DFT results

Nb₃TcSi₈ (space group I4/mmm) was studied in r²SCAN, where its magnetization M equals 0.0 Bohr magnetons per atom.

Within r²SCAN, CoAlSi6 (space group R-3) is found to have a magnetization M of 0.0 Bohr magnetons per atom.

Within rev-vdW-DF2, Sb2As2Te5S (space group R3m) is found to have a magnetization M of 0.0 Bohr magnetons per atom.

Cs2Ge2Te5 (space group P213) was studied in r²SCAN+rVV10, where its magnetization M equals 0.0 Bohr magnetons per atom.